Simulation summary

- VIrRh2 (space group P4/mmm), neutral V vacancy, 32-atom cell, from the pure elements: SevenNet-l3i5 (machine-learned potential) defect formation enthalpy ΔH_f 2.2 eV